Simulation summary

At the PBE level, VWO5 in Pmn21 shows a formation energy of -2.20 eV/atom.

According to LDA, CdZnSn2O6 in R3 (ε_[11-20] = -0.5%, uniaxial) has a volume of 11.9 Å³/atom.